Computed values

## rutile SnO2 (P42/mnm), In on Sn's site, charge +1, spin 1, about C2v symmetry, nucleus: Sn with 6 O at 2.00 to 2.17 Å, 2.17 Å from the atom with the most spin, mean of 2 alike
PBEsol on HSE06 geometries results
remark: not a gapped ground state in this method; the isotropic part lacks core polarization
Fermi contact term of the ¹¹⁹Sn hyperfine interaction: 74.6 MHz
anisotropic part (A∥ − a)/2 of the ¹¹⁹Sn hyperfine interaction: 1.53 MHz